DFT results

MoO(HSO4)(SO4) [P21/c] was studied in r2SCAN+U+rVV10, where its mean Bader charge (Mo) equals 2.67 e, its mean Bader charge (H) equals 0.69 e, its mean Bader charge (S) equals 4.09 e and its mean Bader charge (O) equals -1.28 e.
Pt3Ga5Ge [C2/c] was studied in DFT-r2SCAN, where its mean Bader charge (Pt) equals -1.33 e, its mean Bader charge (Ga) equals 0.70 e and its mean Bader charge (Ge) equals 0.48 e.
Within r2SCAN+rVV10, Tl2InSn2Cl7 [Imm2] is found to have a mean Bader charge (Tl) of 0.72 e, a mean Bader charge (In) of 0.83 e, a mean Bader charge (Sn) of 1.30 e and a mean Bader charge (Cl) of -0.70 e.
Within r2SCAN+rVV10, AcAgMgTe3 (actinium silver magnesium telluride) [P2_1/m, #11] is found to have a mean Bader charge (Ag) of 0.03 e, a mean Bader charge (Mg) of 1.65 e, a mean Bader charge (Ac) of 1.89 e and a mean Bader charge (Te) of -1.19 e.
Within r2SCAN+rVV10, Ba8Sb5H [I-4, #82] is found to have a mean Bader charge (Ba) of 1.26 e, a mean Bader charge (Sb) of -1.86 e and a mean Bader charge (H) of -0.80 e.
Mg2ZrZn4 [Immm] was studied in DFT-r2SCAN, where its mean Bader charge (Mg) equals 1.49 e, its mean Bader charge (Zr) equals 1.31 e and its mean Bader charge (Zn) equals -1.07 e.
Within r2SCAN+rVV10, amidopyrine [Cc, #9] is found to have a mean Bader charge (C) of 0.26 e, a mean Bader charge (H) of 0.04 e, a mean Bader charge (O) of -0.76 e and a mean Bader charge (N) of -1.07 e.
Within r2SCAN+rVV10, LiPaSnS4 (lithium protactinium tin sulfide) [Imma, #74] is found to have a mean Bader charge (Li) of 0.91 e, a mean Bader charge (Pa) of 2.32 e, a mean Bader charge (Sn) of 1.13 e and a mean Bader charge (S) of -1.09 e.
Within DFT-r2SCAN, K2NaPbF6 (potassium sodium lead fluoride) [P2_1/c, #14] is found to have a mean Bader charge (K) of 0.90 e, a mean Bader charge (Na) of 0.90 e, a mean Bader charge (Pb) of 1.95 e and a mean Bader charge (F) of -0.78 e.
Within r2SCAN+rVV10, C13H10N4O [P-1] is found to have a mean Bader charge (C) of 0.43 e, a mean Bader charge (H) of 0.07 e, a mean Bader charge (O) of -1.20 e and a mean Bader charge (N) of -1.29 e.
Within r2SCAN+U+rVV10, RbTiVBr6 (rubidium titanium vanadium bromide) [C2/c, #15] is found to have a mean Bader charge (Rb) of 0.87 e, a mean Bader charge (Ti) of 1.81 e, a mean Bader charge (V) of 1.36 e and a mean Bader charge (Br) of -0.67 e.
Nb4SnC2Te [P-6m2, #187] was studied in DFT-r2SCAN, where its mean Bader charge (Nb) equals 1.33 e, its mean Bader charge (Sn) equals -0.69 e, its mean Bader charge (C) equals -1.88 e and its mean Bader charge (Te) equals -0.87 e.
CsNa2Sn2Cl7 (cesium sodium tin chloride) [Imm2, #44] was studied in r2SCAN+rVV10, where its mean Bader charge (Cs) equals 0.90 e, its mean Bader charge (Na) equals 0.88 e, its mean Bader charge (Sn) equals 1.32 e and its mean Bader charge (Cl) equals -0.76 e.
Mn3B (manganese boride) [Cmcm, #63] was studied in DFT-r2SCAN, where its mean Bader charge (Mn) equals 0.38 e and its mean Bader charge (B) equals -1.13 e.
Within DFT-r2SCAN, TiCrP (titanium chromium phosphide) [Pnma, #62] is found to have a mean Bader charge (Ti) of 1.33 e, a mean Bader charge (Cr) of 0.46 e and a mean Bader charge (P) of -1.79 e.
Within DFT-r2SCAN, intermetallic Mg2InSn [P4/mmm, #123] is found to have a mean Bader charge (Mg) of 1.45 e, a mean Bader charge (In) of -1.22 e and a mean Bader charge (Sn) of -1.68 e.
Within DFT-r2SCAN, BaSiN2 [Pnma, #62] is found to have a mean Bader charge (Ba) of 1.41 e, a mean Bader charge (Si) of 3.19 e and a mean Bader charge (N) of -2.30 e.
intermetallic Ba3ZnIn2 [Cmmm, #65] was studied in DFT-r2SCAN, where its mean Bader charge (Ba) equals 1.09 e, its mean Bader charge (Zn) equals -1.02 e and its mean Bader charge (In) equals -1.12 e.
intermetallic Hf2ZrNi2 [P4/mbm, #127] was studied in DFT-r2SCAN, where its mean Bader charge (Hf) equals 1.26 e, its mean Bader charge (Zr) equals 0.78 e and its mean Bader charge (Ni) equals -1.65 e.
Within DFT-r2SCAN, intermetallic NbPd2Pt4 [C2/m, #12] is found to have a mean Bader charge (Nb) of 1.67 e, a mean Bader charge (Pd) of -0.20 e and a mean Bader charge (Pt) of -0.32 e.
Within DFT-r2SCAN, HfVSn4 [I4/mcm] is found to have a mean Bader charge (Hf) of 1.17 e, a mean Bader charge (V) of 0.61 e and a mean Bader charge (Sn) of -0.45 e.
6H-perovskite Ba3BiIr2O9 was studied in DFT-r2SCAN, where its mean Bader charge (Ba) equals 1.61 e, its mean Bader charge (Bi) equals 2.03 e, its mean Bader charge (Ir) equals 1.79 e and its mean Bader charge (O) equals -1.16 e.
Rb2YNpTe4 (rubidium yttrium neptunium telluride) [P2/m, #10] was studied in r2SCAN+rVV10, where its mean Bader charge (Rb) equals 0.78 e, its mean Bader charge (Y) equals 1.89 e, its mean Bader charge (Np) equals 1.69 e and its mean Bader charge (Te) equals -1.28 e.
AgGeIrO6 [C2/c, #15] was studied in DFT-r2SCAN, where its mean Bader charge (Ag) equals 1.15 e, its mean Bader charge (Ge) equals 2.51 e, its mean Bader charge (Ir) equals 2.26 e and its mean Bader charge (O) equals -0.99 e.